transition-state theory on rev-vdW-DF2//r²SCAN+rVV10 predicts that the reaction MoOF5* + H2 → MoHF5(OH)* on OH-terminated amorphous HfO2 (6.7 groups/nm²) after MoF6 chemisorption to give MoF5* and F* (optimized product with one O lost from the surface to Mo) (1.19 nm² periodic slab, gas held at 10 Pa) (remark: not checked against measurements; one patch of a glass that a learned potential made; the precursor's own reaction is doubtful; with estimated vibrations) has a log10 of the rate constant of the reaction from the adsorbed state in s⁻¹ (250 °C) of -7.4.
r²SCAN+rVV10 gives tetragonal (P42/nmc) Hf0.5Zr0.5O2:La with La at a cation-site fraction of 6.25% and compensating V_O at an O-site fraction of 1.56% (εxx = εyy = -2% referred to the polar phase's (001) plane, this phase's own lowest-energy orientation, one SQS realization, Hf15Zr15La2O63) (remark: not checked against measurements) a shortest edge of the pseudocubic cell of 4.965 Å, a middle edge of the pseudocubic cell of 5.157 Å and a longest edge of the pseudocubic cell of 5.176 Å.
optB88-vdW//rev-vdW-DF2 gives the surface reaction SiBrN(CH3)2(ad) → N(CH3)2(ad) + SiBr(ad) on Si-terminated MoSi2(10-11) (hexagonal phase) (remark: the same calculation in rev-vdW-DF2 missed its lab check; the saddle has no imaginary mode on a rigid slab; the surface itself rearranges) an activation barrier from the adsorbed reactant of 0.35 eV.
r²SCAN+rVV10//rev-vdW-DF2 predicts that MoOCl4* → MoOCl3* + Cl* on Mo(321) precovered with 10.8 O/nm² (surface cell area 1.11 nm²) (remark: the same calculation in rev-vdW-DF2 missed its lab check on clean surfaces' barriers; the layer rearranges into a higher form than its reference, and a lower one may exist; it may split as it lands; the barrier may be too high, as the path starts above the reactants' lowest state) has an activation barrier from the adsorbed reactant of 0.88 eV.